[MACE-MPA-0+D3(BJ) (machine-learned potential)] Pb₂Nd₂ZnW₂O₁₂ [R3̄]: lowest zone-center optical phonon frequency (negative if imaginary) = 52.68 cm-1